Computed values

[PBE] AlN2Sc (P3m1), 5 GPa (remark: doubtful): hole mass (harmonic mean over directions) = 8.877 m_e
[PBE0@PBE] GeO6Te2 (P2_1/c), ε_[001] = +2%, uniaxial: computed band gap = 5.9 eV
[WC] Co3Cu4Pt (P3m1), +2.4% isotropic strain within the (0001) plane: net magnetic moment = 0.6 μB/atom
[r2SCAN] Mg4SSe3 (P-6m2): density = 3.202 g/cm³, mean distance to the nearest neighbour = 2.572 Å, lattice constant a = 4.454 Å, lattice constant c = 11.05 Å, mean distance from the Mg site to its 5 nearest neighbours = 2.649 Å